We ran r2SCAN+rVV10 on glassy Si0.54H0.46 (1.951 g/cm3) (remark: a learned potential made the glass) and found that its specific heat capacity in the harmonic approximation at 100 K is 0.340 kJ/(kg K), its specific heat capacity in the harmonic approximation at 150 K is 0.525 kJ/(kg K), its specific heat capacity in the harmonic approximation at 200 K is 0.692 kJ/(kg K), its specific heat capacity in the harmonic approximation at 250 K is 0.828 kJ/(kg K), its specific heat capacity in the harmonic approximation at 300 K is 0.934 kJ/(kg K) and its specific heat capacity in the harmonic approximation at 400 K is 1.08 kJ/(kg K).